crystal; case; method; remark; result
amorphous Al2O3 with 7.2 OH per nm²; "reaction CH3S* + H* → MeSH at a full inhibitor layer of methanethiol (bound by MeSH + OH* → CH3S* + H2O; 4.5 per nm²), 1.11 nm² cell"; transition-state theory on optB88-vdW//r2SCAN+rVV10; "r2SCAN+rVV10 missed its lab check on layers' densities and losses; one patch of a glass that a learned potential made; the slab has a lower form; with estimated vibrations"; "E_A (Arrhenius) for volatile product desorption at 250 °C 1.04 eV; log10 of the desorption rate constant of the gaseous product in s⁻¹ at 250 °C 6.9"
OH-terminated amorphous SiO2 (4.1 OH nm⁻²); "reaction [C4H9O3P]H* + Mo(NtBu)2(NMe2)2 → [C4H9O3P]Mo(NtBu)2(NMe2)* + HNMe2 (Mo(NtBu)2(NMe2)2 = bis(tert-butylimido)bis(dimethylamido)molybdenum) at a full inhibitor layer of butylphosphonic acid (bound by BuPO3H2 + OH* → PC4H10O3* + H2O; 3.4 per nm²), less one molecule per cell,, lateral cell area 1.45 nm², under 10 Pa of gas"; transition-state theory on rev-vdW-DF2//r2SCAN+rVV10; "not checked against measurements; a chelated product may be lower; one patch of a glass that a learned potential made; the slab has a lower form; with estimated vibrations"; "E_A (Arrhenius) for volatile product desorption at 250 °C 1.12 eV; log10 of the desorption rate constant of the gaseous product in s⁻¹ at 250 °C 8.7"
OH-terminated amorphous TiO2 (4.1 OH nm⁻²); "reaction C2H3O2* + H2 → AcOH + H* at a full inhibitor layer of acetic acid (bound by AcOH + OH* → C2H3O2* + H2O; 4.1 per nm²), lateral cell area 1.46 nm², under 10 Pa of gas"; transition-state theory on r2SCAN+rVV10; "this method missed its lab check on layers' densities and losses; one patch of a glass that a learned potential made"; "E_A (Arrhenius) for volatile product desorption at 250 °C 1.06 eV; log10(ν_des / s⁻¹) of the gaseous product at 250 °C 18.2; log10 of the desorption rate constant of the gaseous product in s⁻¹ at 250 °C 8.0"
bare TiN(100); "reaction C2H3O2* + H2O → AcOH + OH* at a full inhibitor layer of acetic acid (bound by AcOH → C2H3O2* + ½ H2; 5.6 per nm²), 1.78 nm² cell, gas at 10 Pa"; transition-state theory on r2SCAN+rVV10; this method missed its lab check on layers' densities and losses; "E_A (Arrhenius) for volatile product desorption at 250 °C 0.91 eV; log10(ν_des / s⁻¹) of the gaseous product at 250 °C 17.6; log10 of the desorption rate constant of the gaseous product in s⁻¹ at 250 °C 8.9"
OH-terminated amorphous Ta2O5 (4.7 OH nm⁻²); reaction O-H* + HfCp2Me2 → O-Hf(C5H5)2Me* + CH4 (HfCp2Me2 = bis(cyclopentadienyl)dimethylhafnium), lateral cell area 1.27 nm², under 10 Pa of gas; transition-state theory on optB88-vdW//r2SCAN+rVV10; "not checked against measurements; one patch of a glass that a learned potential made; the slab has a lower form"; "E_A (Arrhenius) for volatile product desorption at 250 °C 0.19 eV; log10 of the desorption rate constant of the gaseous product in s⁻¹ at 250 °C 11.3"
OH-terminated disordered RuO2 layer on Ru(0001) at 3.8 OH/nm², modelling native ruthenium oxide; reaction OH* + aniline → NHPh* + H2O, lateral cell area 1.57 nm², under 10 Pa of gas; transition-state theory on rev-vdW-DF2//r2SCAN+rVV10; "not checked against measurements; its electronic state is in doubt; one patch of a glass that a learned potential made"; "E_A (Arrhenius) for volatile product desorption at 250 °C 0.71 eV; log10 of the desorption rate constant of the gaseous product in s⁻¹ at 250 °C 10.2"
a-WO3 surface (4.1 OH nm⁻²) representing the native oxide of tungsten; reaction O-H* + HfCp2Me2 → O-Hf(C5H5)2Me* + CH4 (HfCp2Me2 = bis(cyclopentadienyl)dimethylhafnium), lateral cell area 1.46 nm², under 10 Pa of gas; transition-state theory on optB88-vdW//r2SCAN+rVV10; "not checked against measurements; one patch of a glass that a learned potential made"; "E_A (Arrhenius) for volatile product desorption at 250 °C 0.20 eV; log10 of the desorption rate constant of the gaseous product in s⁻¹ at 250 °C 10.8"
β-Si3N4(0001) with surface group densities of 6.0 nm⁻² (OH) and 6.0 nm⁻² (NH); reaction O-H* + HfI4 → O-HfI3* + HI, lateral cell area 1.50 nm², under 10 Pa of gas; transition-state theory on HSE06-D3(BJ)//r2SCAN+rVV10; "not checked against measurements; the slab has a lower form"; "E_A (Arrhenius) for volatile product desorption at 250 °C 0.43 eV; log10 of the desorption rate constant of the gaseous product in s⁻¹ at 250 °C 10.5"
2×1-reconstructed Si(100) with both atoms of each dimer terminated by one H apiece; reaction Ru(tmm)(CO)3 → Ru(tmm)(CO)2* + CO (Ru(tmm)(CO)3 = tricarbonyl(trimethylenemethane)ruthenium), lateral cell area 1.18 nm², under 10 Pa of gas; transition-state theory on optB88-vdW//r2SCAN+rVV10; "not checked against measurements; with estimated vibrations"; "E_A (Arrhenius) for volatile product desorption at 250 °C 0.17 eV; log10 of the desorption rate constant of the gaseous product in s⁻¹ at 250 °C 11.0"
amorphous MoO3 with 4.1 OH/nm² (model of the native oxide on Mo); reaction OH* + H2 → H* + H2O, lateral cell area 1.46 nm², under 10 Pa of gas; transition-state theory on rev-vdW-DF2//r2SCAN+rVV10; "not checked against measurements; one patch of a glass that a learned potential made; other bonds change too"; "E_A (Arrhenius) for volatile product desorption at 250 °C 0.71 eV; log10 of the desorption rate constant of the gaseous product in s⁻¹ at 250 °C 10.1"
Cu2O(100) with 5.6 bridging OH per nm² (a model of copper's native oxide); reaction O-H* + Ru(dmpd)2 → O-Ru(dmpd)* + Hdmpd (Ru(dmpd)2 = bis(2,4-dimethylpentadienyl)ruthenium), 1.43 nm² cell, gas at 10 Pa; transition-state theory on optB88-vdW//r2SCAN+rVV10; not checked against measurements; "E_A (Arrhenius) for volatile product desorption at 250 °C 0.95 eV; log10 of the desorption rate constant of the gaseous product in s⁻¹ at 250 °C 10.3"
OH-terminated amorphous HfO2 (6.7 OH nm⁻²); "reaction [C4H10O3P]H* + Ru(EtCp)2 → [C4H10O3P]Ru(EtCp)* + EtCpH (Ru(EtCp)2 = bis(ethylcyclopentadienyl)ruthenium) at a full inhibitor layer of butylphosphonic acid (bound by BuPO3H2 + OH* → PC4H10O3* + H2O; 3.3 per nm²), lateral cell area 1.19 nm², under 10 Pa of gas"; transition-state theory on rev-vdW-DF2//r2SCAN+rVV10; "not checked against measurements; one patch of a glass that a learned potential made; with estimated vibrations"; "E_A (Arrhenius) for volatile product desorption at 250 °C 0.67 eV; log10 of the desorption rate constant of the gaseous product in s⁻¹ at 250 °C 12.3"
bare Pt(111); "reaction [C6H7N]* + Ru(tmm)(CO)3 → [C6H7N]Ru(tmm)(CO)2* + CO (Ru(tmm)(CO)3 = tricarbonyl(trimethylenemethane)ruthenium) at a full inhibitor layer of aniline (bound by aniline → aniline*; 1.8 per nm²), 1.67 nm² cell, gas at 10 Pa"; transition-state theory on r2SCAN+rVV10; "not checked against measurements; the separated products may be too high; with estimated vibrations"; "E_A (Arrhenius) for volatile product desorption at 250 °C 2.15 eV; log10(ν_des / s⁻¹) of the gaseous product at 250 °C 13.8; log10 of the desorption rate constant of the gaseous product in s⁻¹ at 250 °C -6.9"
hydroxylated m-ZrO2(-111) with 4.5 bridging OH/nm²; "reaction O-H* + HfCl4 → O-HfCl3* + HCl at a full inhibitor layer of trimethoxy(propyl)silane (bound by Si(nPr)(OMe)3 + H* → SiC5H13O2* + CH4O; 2.3 per nm²), less one molecule per cell,, lateral cell area 1.33 nm², under 10 Pa of gas"; transition-state theory on HSE06-D3(BJ)//r2SCAN+rVV10; "not checked against measurements; with estimated vibrations"; "E_A (Arrhenius) for volatile product desorption at 250 °C 0.43 eV; log10 of the desorption rate constant of the gaseous product in s⁻¹ at 250 °C 11.1"
clean Cu(111); "reaction [C4H9O3P]H* + RuCp2 → [C4H9O3P]Ru(C5H5)* + CpH (RuCp2 = bis(cyclopentadienyl)ruthenium) at a full inhibitor layer of butylphosphonic acid (bound by BuPO3H2 → PC4H10O3* + ½ H2; 5.4 per nm²), less one molecule per cell,, lateral cell area 1.48 nm², under 10 Pa of gas"; transition-state theory on rev-vdW-DF2//r2SCAN+rVV10; "not checked against measurements; the reference layer relaxed to a lower form; with estimated vibrations"; "E_A (Arrhenius) for volatile product desorption at 250 °C 1.40 eV; log10 of the desorption rate constant of the gaseous product in s⁻¹ at 250 °C 3.0"
bare Mo(110); "reaction [C4H10N]* + MoCl5 → Cl* + [C4H10N]MoCl4 at a full inhibitor layer of butylamine (bound by BuNH2 → C4H10N* + ½ H2; 5.9 per nm²), 1.54 nm² cell, gas at 10 Pa"; transition-state theory on r2SCAN+rVV10; "not checked against measurements; each molecule is taken to wait as the bound ion; with estimated vibrations"; "E_A (Arrhenius) for volatile product desorption at 400 °C 1.39 eV; log10(ν_des / s⁻¹) of the gaseous product at 400 °C 19.8; log10 of the desorption rate constant of the gaseous product in s⁻¹ at 400 °C 9.4"